Computed values

Within r²SCAN+rVV10, Al5As3S3 (space group No. 25) is found to have a mass density of 3.05 g/cm3, an energy above the convex hull of competing phases of 35 meV atom⁻¹ and a cohesion energy of 4.24 eV per atom.

Within r2SCAN meta-GGA, Co3Se8 (cobalt selenide) (space group No. 148) is found to have a mass density of 6.73 g/cm3, an energy above the convex hull of competing phases of 11 meV atom⁻¹, a cohesion energy of 3.39 eV per atom and a DOS at EF of 0.14 per eV per atom.

Within r²SCAN+rVV10, Sr2Sb (strontium antimonide) (space group No. 139) is found to have a mass density of 4.43 g/cm3, an energy above the convex hull of competing phases of 30 meV atom⁻¹, a cohesion energy of 3.29 eV per atom and a DOS at EF of 0.27 per eV per atom.

Within r2SCAN meta-GGA, AlBaFO4Sr2 (space group No. 140) is found to have a mass density of 5.26 g/cm3, an energy above the convex hull of competing phases of -11 meV atom⁻¹ and a cohesion energy of 5.75 eV per atom.

BiIn2S4 (bismuth indium sulfide) (space group No. 74) was studied in r²SCAN+rVV10, where its mass density equals 5.25 g/cm3, its energy above the convex hull of competing phases equals 119 meV atom⁻¹, its cohesion energy equals 3.40 eV per atom and its DOS at EF equals 0.25 per eV per atom.

intermetallic Cu5Ag2 (space group No. 139) was studied in r2SCAN meta-GGA, where its mass density equals 9.63 g/cm3, its energy above the convex hull of competing phases equals 59 meV atom⁻¹, its cohesion energy equals 3.54 eV per atom and its DOS at EF equals 0.28 per eV per atom.

gamma-germanium nitride (space group No. 227) was studied in r²SCAN+rVV10, where its mass density equals 6.60 g/cm3, its energy above the convex hull of competing phases equals 77 meV atom⁻¹ and its cohesion energy equals 4.63 eV per atom. Experimentally, it has a density of 6.57 g/cm³ (γ, spinel).

CdHfN2 (cadmium hafnium nitride) (space group No. 156) was studied in r2SCAN meta-GGA, where its mass density equals 9.71 g/cm3, its energy above the convex hull of competing phases equals 129 meV atom⁻¹ and its cohesion energy equals 5.22 eV per atom.

Within r2SCAN meta-GGA, PbTa3S6 (lead tantalum sulfide) (space group No. 193) is found to have a mass density of 7.17 g/cm3, an energy above the convex hull of competing phases of -58 meV atom⁻¹, a cohesion energy of 5.63 eV per atom and a DOS at EF of 0.26 per eV per atom.

Within r²SCAN+rVV10, As4InTe7 (space group No. 164) is found to have a mass density of 6.39 g/cm3, an energy above the convex hull of competing phases of 53 meV atom⁻¹, a cohesion energy of 2.74 eV per atom and a DOS at EF of 0.26 per eV per atom.

Within r2SCAN meta-GGA, intermetallic Hf3Fe8Ga (space group No. 160) is found to have a mass density of 10.40 g/cm3, an energy above the convex hull of competing phases of 37 meV atom⁻¹, a cohesion energy of 5.14 eV per atom and a DOS at EF of 0.52 per eV per atom.

Within r2SCAN meta-GGA, Si2TeS (space group P21/m) is found to have a mass density of 3.80 g/cm3, an energy above the convex hull of competing phases of 525 meV atom⁻¹ and a cohesion energy of 3.45 eV per atom.

Within rev-vdW-DF2, 1T-SiTe2 (space group P-3m1) is found to have a mass density of 5.67 g/cm3, an energy above the convex hull of competing phases of 77 meV atom⁻¹ and a DOS at EF of 0.56 per eV per atom. In the lab, SiTe2 (CdI2 type, P-3m1) shows a density of 4.39 g/cm³ (pycnometry).

Within r2SCAN meta-GGA, catangasite (CTGS) is found to have a mass density of 4.63 g/cm3, an energy above the convex hull of competing phases of 4 meV atom⁻¹ and a cohesion energy of 6.03 eV per atom. Measurements on Ca3Ga3TaSi2O14 (P321) find a density of 4.63 g/cm³ (langasite type, single crystal, 298 K).

Within r²SCAN+rVV10, LiMgInO3 (lithium magnesium indium oxide) (space group No. 44) is found to have a mass density of 5.30 g/cm3, an energy above the convex hull of competing phases of 12 meV atom⁻¹ and a cohesion energy of 4.77 eV per atom.

RuNbO4 (ruthenium niobium oxide) (space group No. 12) was studied in r2SCAN meta-GGA, where its mass density equals 6.40 g/cm3, its cohesion energy equals 6.04 eV per atom and its DOS at EF equals 0.193 per eV per atom.

CsTbZnO3 (cesium terbium zinc oxide) (space group No. 63) was studied in r2SCAN meta-GGA, where its mass density equals 6.15 g/cm3 and its energy above the convex hull of competing phases equals 23 meV atom⁻¹.

PbPr2Se4 (lead praseodymium selenide) (space group No. 122) was studied in r²SCAN+rVV10, where its mass density equals 7.24 g/cm3 and its energy above the convex hull of competing phases equals 19 meV atom⁻¹. Experiment gives PbPr2Se4 (cubic, I-43d) a density of 7.3531 g/cm³ (X-ray density).

AgPtO2 (silver platinum oxide) (space group No. 10) was studied in r2SCAN meta-GGA, where its mass density equals 10.24 g/cm3, its energy above the convex hull of competing phases equals 23 meV atom⁻¹ and its cohesion energy equals 4.02 eV per atom.

Ba2SnIrO6 (barium tin iridium oxide) (space group No. 225) was studied in r2SCAN meta-GGA, where its mass density equals 8.33 g/cm3, its energy above the convex hull of competing phases equals 77 meV atom⁻¹, its cohesion energy equals 5.22 eV per atom and its DOS at EF equals 0.38 per eV per atom.

Within r²SCAN+rVV10, intermetallic Mg4Al3 (space group No. 191) is found to have a mass density of 2.13 g/cm3, an energy above the convex hull of competing phases of 40 meV atom⁻¹, a cohesion energy of 2.62 eV per atom and a DOS at EF of 0.43 per eV per atom. As measured, Mg4Al3 (phase not stated) has a density of 2.15 g/cm³.

intermetallic Ba2Rh3Sn (space group No. 166) was studied in r²SCAN+rVV10, where its mass density equals 8.96 g/cm3, its energy above the convex hull of competing phases equals -17 meV atom⁻¹, its cohesion energy equals 4.67 eV per atom and its DOS at EF equals 0.50 per eV per atom.

intermetallic Fe7Pt6 (space group No. 166) was studied in r2SCAN meta-GGA, where its mass density equals 14.74 g/cm3, its energy above the convex hull of competing phases equals 129 meV atom⁻¹, its cohesion energy equals 5.33 eV per atom and its DOS at EF equals 0.52 per eV per atom.

Within r2SCAN meta-GGA, Sc2Se2S (space group C2/m) is found to have a mass density of 4.02 g/cm3, an energy above the convex hull of competing phases of 8 meV atom⁻¹ and a cohesion energy of 5.24 eV per atom.